{"compound": "RuF5* → RuF4* + F* on Ru(0001) precovered with 4.9 C2H5/nm²", "system": "surface cell area 1.02 nm²", "method": "harmonic transition-state theory on rev-vdW-DF2", "remark": "this method missed its lab check on clean surfaces' barriers; the layer has a lower arrangement that the search missed; the search may have missed a lower arrangement of the layer; any barrier to entering the layer is left out; may be too fast, as any rise to the separated fragments isn't counted; further bonds break past the saddle", "log10 of the reaction probability per collision from the gas (300 °C, if the layer doesn't block it)": 0.0}
{"compound": "the reaction H2O2* → 2 OH* on Ir(111) precovered with 7.8 Cl per nm²", "system": "1.03 nm² cell", "method": "harmonic transition-state theory on RPBE//rev-vdW-DF2", "remark": "the saddle has no imaginary mode on a rigid slab; the layer rearranges into a higher form than its reference, and a lower one may exist; the search may have missed a lower arrangement of the layer; any barrier to entering the layer is left out; the saddle is mainly another motion than the bond's breaking", "log10 of the reaction probability per collision from the gas (300 °C, if the layer doesn't block it)": -9.1}
{"compound": "reaction Rh(C2H4)2(acac)* → Rh(CH3C(O)CHC(CH2)O)(C2H4)2* + H* on Rh(111) precovered with 11.4 Al per nm²", "system": "1.57 nm² cell, acac: acetylacetonate", "method": "harmonic transition-state theory on optB88-vdW//rev-vdW-DF2", "remark": "the same calculation in rev-vdW-DF2 missed its lab check on clean surfaces' barriers; the layer has a lower arrangement that the search missed; the barrier may be far too high, as the path may not begin at the reactant's lowest pose; the surface itself rearranges; the search may have missed a lower arrangement of the layer; may be too fast, as any rise to the separated fragments isn't counted", "log10 of the reaction probability per collision from the gas (300 °C)": 0.0}
{"compound": "decomposition of SiH3Cl* to SiH2Cl* + H* over silicon-terminated NbSi2(10-12) with preadsorbed chlorine (9.1 atoms/nm²)", "system": "surface cell area 1.53 nm²", "method": "harmonic transition-state theory on r2SCAN+rVV10//rev-vdW-DF2", "remark": "the same calculation in rev-vdW-DF2 missed its lab check on clean surfaces' barriers; the layer has a lower arrangement that the search missed; the surface itself rearranges; counts from the reactant's rearranged layer; the top may be too high, as its layer is in a higher form than the reactant's; the search may have missed a lower arrangement of the layer; may include a further rebuilding of the surface; the barrier may be far too high, as the top wasn't joined to the reactant; no saddle, as the path falls straight to the products", "log10 of the reaction probability per collision from the gas (300 °C, if the layer doesn't block it)": -6.2}
{"compound": "reaction Ni(acac)2* → Ni(CH3C(O)CHC(CH2)O)(acac)* + H* on Ni/Si-terminated NiSi(111) precovered with 2.6 H per nm²", "system": "1.54 nm² cell, acac: acetylacetonate", "method": "harmonic transition-state theory on RPBE//rev-vdW-DF2", "remark": "may be too fast, as any rise to the separated fragments isn't counted", "log10 of the reaction probability per collision from the gas (300 °C, if the layer doesn't block it)": -21.4}
{"compound": "the reaction SiH3Cl* → SiH3* + Cl* on Si-terminated tetragonal MoSi2(112) precovered with 9.7 CO per nm²", "system": "1.24 nm² cell", "method": "harmonic transition-state theory on rev-vdW-DF2", "remark": "this method missed its lab check on clean surfaces' barriers; the layer has a lower arrangement that the search missed; the surface itself rearranges; counts from the reactant's rearranged layer; the top may be too high, as its layer is in a higher form than the reactant's; may include a further rebuilding of the surface; only an estimate, as no saddle converged", "log10 of the reaction probability per collision from the gas (300 °C, if the layer doesn't block it)": -18.6}
{"compound": "(CH3)3CNH2(ads) → (CH3)3CNH(ads) + H(ads) on Mo(110) at an I precoverage of 5.3 nm⁻²", "system": "surface cell area 1.12 nm²", "method": "harmonic transition-state theory on optB88-vdW//rev-vdW-DF2", "remark": "the same calculation in rev-vdW-DF2 missed its lab check on clean surfaces' barriers; the layer rearranges into a higher form than its reference, and a lower one may exist; any barrier to entering the layer is left out; may be too fast, as any rise to the separated fragments isn't counted", "log10 of the reaction probability per collision from the gas (300 °C, if the layer doesn't block it)": -5.9}
{"compound": "reaction AlH3(N(CH3)3)* → AlH3* + N(CH3)3* on Al/Ir-terminated IrAl(110) precovered with 2.9 CH2CHCH2 per nm²", "system": "surface cell area 1.02 nm²", "method": "harmonic transition-state theory on r2SCAN+rVV10//rev-vdW-DF2", "remark": "the same calculation in rev-vdW-DF2 missed its lab check on clean surfaces' barriers; the barrier may be far too high, as the path may not begin at the reactant's lowest pose; only an estimate, as no saddle converged; may be too fast, as any rise to the separated fragments isn't counted", "log10 of the reaction probability per collision from the gas (300 °C, if the layer doesn't block it)": 0.0}
{"compound": "the reaction Ti(N(CH3)2)2Cl2* → Ti(N(CH3)2)Cl2* + N(CH3)2* on Al-terminated Al3Ti(110) precovered with 17.1 H per nm²", "system": "1.4 nm² cell", "method": "harmonic transition-state theory on RPBE//rev-vdW-DF2", "remark": "the layer rearranges into a higher form than its reference, and a lower one may exist; the search may have missed a lower arrangement of the layer; may be too fast, as any rise to the separated fragments isn't counted", "log10 of the reaction probability per collision from the gas (300 °C, if the layer doesn't block it)": -15.9}
{"compound": "bond scission step NiCl2* → NiCl* + Cl* on the Al/Ni-terminated (110) facet of NiAl decorated with Al adatoms at 12.8 nm⁻²", "system": "surface cell area 0.94 nm²", "method": "harmonic transition-state theory on rev-vdW-DF2", "remark": "this method missed its lab check on clean surfaces' barriers", "log10 of the reaction probability per collision from the gas (300 °C)": 0.0}
{"compound": "SiH4(ads) → SiH3(ads) + H(ads) on Si-terminated PtSi(011), axes b < a < c, at an Si precoverage of 15.8 nm⁻²", "system": "surface cell area 1.58 nm²", "method": "harmonic transition-state theory on RPBE//rev-vdW-DF2", "remark": "the search may have missed a lower arrangement of the layer", "log10 of the reaction probability per collision from the gas (300 °C)": -8.8}
{"compound": "reaction Sc(N(CH3)2)3* → Sc(N(CH3)2)2* + N(CH3)2* on Al/Sc-terminated Al3Sc(111) precovered with 15.3 Al per nm²", "system": "surface cell area 2.03 nm²", "method": "harmonic transition-state theory on rev-vdW-DF2", "remark": "this method missed its lab check on clean surfaces' barriers; the surface itself rearranges; only an estimate, as no saddle converged; may be too fast, as any rise to the separated fragments isn't counted", "log10 of the reaction probability per collision from the gas (300 °C)": 0.0}